{"formula": "freestanding (111)-oriented ZrO2 thin film 5 cation layers thick, cut from the ferroelectric orthorhombic Pca2_1 phase", "case": "polar axis ∥ c, 1 × (O → N at the P+ surface, O → F at the P− surface)/46 Å²", "xc": "r²SCAN+rVV10", "remark": "not checked against measurements", "average bond length of 2-fold coordinated F at the negative polar surface [Å]": 2.19, "average net Bader charge of F with 2 cation neighbors at the P− surface [e]": -0.79, "average bond length of 2-fold coordinated O at the negative polar surface [Å]": 2.00, "average net Bader charge of O with 2 cation neighbors at the P− surface [e]": -1.27, "average bond length of 3-fold coordinated O at the negative polar surface [Å]": 2.16, "average net Bader charge of O with 3 cation neighbors at the P− surface [e]": -1.33}